{"compound": "Cr5FeIr2N2", "space_group": "I4/mmm, tetragonal", "method": "PBEsol", "remark": "doubtful: two programs disagree under PBEsol", "net moment [μB/atom]": 0.06}
{"compound": "titanium mononitride (TiN)", "space_group": "P-6m2, hexagonal", "method": "r2SCAN", "net moment [μB/atom]": 0.38}
{"compound": "Ag3CrTe4", "space_group": "P-43m, cubic", "method": "MS2", "net moment [μB/atom]": 0.16}
{"compound": "GdKTe2", "space_group": "R-3m, rhombohedral", "system": "-0.8% uniaxial strain parallel to [0001]", "method": "r2SCAN+SOC", "net moment [μB/atom]": 1.74}